First-principles data

| Crystal | Space group | Case | Method | Remark | Result |
|---|---|---|---|---|---|
| SiH4 adsorbed on Mo(321) precovered with 6.3 Br per nm² | - | 1.11 nm² cell | rev-vdW-DF2 | this method missed its lab check on clean surfaces; the layer rearranges into a higher form than its reference, and a lower one may exist; an adsorbed state may be short-lived; it may split as it lands | E_ads (negative if bound) -0.81 eV |
| wurtzite AlN | - | pair made of a vacancy on the nitrogen sublattice and boron at the aluminum position, net spin 1 μB at charge 0 and 0 μB at charge -1 | HSE06 | a lower electronic state was found; such values missed their lab check | structural relaxation energy of the q = 0 state from the atomic positions of the q = -1 state 1.84 eV; structural relaxation energy of the q = -1 state from the atomic positions of the q = 0 state 1.28 eV |
| InGaZnO4 | P2/m | N on O's site next to Zn on Ga's site, with its cations ordered, on the O site with 2 Ga + 2 Zn neighbours at a mean 2.03 Å, net spin 1 μB at charge -1 and 0 μB at charge -2 | r2SCAN | the pair isn't bound at some charges; such values missed their lab check | structural relaxation energy of the q = -1 state from the atomic positions of the q = -2 state 0.83 eV; dimensionless Huang–Rhys coupling constant S for the defect relaxing in charge state -1 from its charge -2 geometry 37; effective vibrational energy ħΩ of the charge -1 state along the -1/-2 configuration coordinate 17 meV; structural relaxation energy of the q = -2 state from the atomic positions of the q = -1 state 0.98 eV; dimensionless Huang–Rhys coupling constant S for the defect relaxing in charge state -2 from its charge -1 geometry 38; effective vibrational energy ħΩ of the charge -2 state along the -1/-2 configuration coordinate 21 meV |
| gaseous NiH(dmamp) | - | name: (1-dimethylamino-2-methyl-2-propoxo)hydridonickel | G0W0@ωB97X-D3(BJ)//ωB97X-D3(BJ) | not checked against measurements | EB of occupied level 25 (numbered from the HOMO, degenerate levels grouped) 13.8 eV; EB of occupied level 26 (numbered from the HOMO, degenerate levels grouped) 14.5 eV; EB of occupied level 27 (numbered from the HOMO, degenerate levels grouped) 14.6 eV; EB of occupied level 28 (numbered from the HOMO, degenerate levels grouped) 14.6 eV; EB of occupied level 29 (numbered from the HOMO, degenerate levels grouped) 14.7 eV; EB of occupied level 30 (numbered from the HOMO, degenerate levels grouped) 15.2 eV |
| OH/H-terminated Si(100)-(2×1) (one of each per dimer, all OH on the same side of the dimer row) | - | band of the bend of OH bonded to Si (the higher in wavenumber of 2 such; one mode per cell) at the reacting site before the step O-H* + O-MoO2Cl* → (O)2MoO2* + HCl (earlier: MoO2Cl2 binds at O-H and loses Cl as HCl), 1.2 nm² cell | PBEsol | another conformer than in r2SCAN+rVV10 | harmonic vibrational wavenumber ν̃ 1009 cm-1 |
| amorphous Ga-Zn oxide (Ga:Zn = 2:1) | - | O atom (bonded to 2 Ga and 1 Zn; 3.63 Å from the defect) at interstitial H (charge +1; as a hydroxyl; nearest metals Ga at 2.4 Å, Ga at 2.4 Å, Ga at 2.6 Å, Ga at 2.9 Å and Ga at 2.9 Å) | LAK on r2SCAN geometries | such values missed their lab check; a learned potential made the glass; includes a lasting rearrangement of the glass | NQCC C_Q for ¹⁷O 5.94 MHz |
| aqueous Si(SiH3)2F-SiH3 + H3O⁺ reaction (acid hydrolysis of the Si–Si bond in a cluster model of silicon) | - | 3 further explicit waters, etchant at 1 mol/L, associative path | ωB97M-V/SMD//B3LYP-D4 | this method missed its lab check; no saddle was found, so a constrained structure stands in for it; probably too high, as the hydronium must stay beside the bond | electronic energy of the Si–O bond-forming first transition state with respect to the separated reactants 41.1 kJ/mol |
| bare (110) face of GaAs | - | Zr atom (bonded to 4 N, and to As of the surface) of intact adsorbed Zr(NMe2)4, coverage 0.74 per nm² | PBEsol ΔSCF on r2SCAN+rVV10 geometries | its lab check passed, but had no case like this; its calibration, in a metal, may not carry over; less sure, as electrons probably drifted into a level that the hole pulls down; less sure for a transition metal in a compound | Zr 3d5/2 core ionization energy (relative to the vacuum level of the surface with no adsorbate, calibrated using one experimental peak) 185.54 eV |
| vacancy-compensated, anion-doped Pca2₁ ZrO2 with C on 1.56% of anion sites and 1.56% of O sites empty | - | stress-free, Zr32CO62 cell, uniform polarization reversal through the tetragonal structure | r2SCAN+rVV10 | - | mean anion displacement between the two polarization states, relative to the cations 0.493 Å; anion effective charge Z_eff averaged over its displacement -2.02 e |
| monoclinic ZrO2 | P21/c | C on O's site next to Sr on Zr's site, charge -1, spin 1/2, on the O site with 3 Zr at a mean 2.09 Å, about C1 symmetry, nucleus: O with 3 Zr at 2.04 to 2.16 Å, 2.73 Å from the atom with the most spin | HSE06 | the sign means little, as η is near 1 | eQV_zz/h at the ¹⁷O nucleus 0.55 MHz; EFG asymmetry parameter η 0.93 |
| reaction HI* + O* → OH* + I* on Si-terminated ZrSi2(021) (axes c < a < b) | - | - | harmonic transition-state theory on optB88-vdW//rev-vdW-DF2 | the same calculation in rev-vdW-DF2 missed its lab check on barriers | log10 of the forward rate constant in s⁻¹ at 200 °C, per site at unit coverages 9.8; log10 of the forward rate constant in s⁻¹ at 300 °C, per site at unit coverages 10.2; log10 of the forward rate constant in s⁻¹ at 400 °C, per site at unit coverages 10.5; log10 of the site-normalized backward rate constant in s⁻¹ at unit coverages, 300 °C 0.6 |
| Ti2N | P42/mnm | I trapped at a vacancy of N, I next to 8 Ti and 3 N, host Ti displaced off the lattice sites | r2SCAN | - | lowest of the three local vibrational mode energies of I (host atoms fixed) 19 meV; energy quantum of the second-highest of the three localised iodine vibrations with the host held fixed 25 meV; ħω_max of the three I modes (fixed host) 31 meV |